First-principles data

Within HSE06 hybrid DFT, MgAs2O6 in P-31m is found to have a net spin moment of 0.00 μB/atom.

ZnAl3GeN5 in P1 was studied in r2SCAN meta-GGA, where its net spin moment equals 0.00 μB/atom.

Ru6Au7Ge2Si3 in P4/mmm was studied in r2SCAN meta-GGA, where its net spin moment equals 0.00 μB/atom.

Within r²SCAN+U, Ba8Mn4O13 in C2 is found to have a net spin moment of 0.00 μB/atom.

Zr2C in P4_2/mnm was studied in r2SCAN meta-GGA, where its net spin moment equals 0.00 μB/atom.

Within r²SCAN+U, Li15Cu9Ti8Ge4O36 in P-1 is found to have a net spin moment of 0.00 μB/atom.

Ga2GeO5 in P2/m was studied in r2SCAN meta-GGA, where its net spin moment equals 0.00 μB/atom.

Within r2SCAN meta-GGA, RbNa3Ta2W2O12 in R-3m is found to have a net spin moment of 0.00 μB/atom.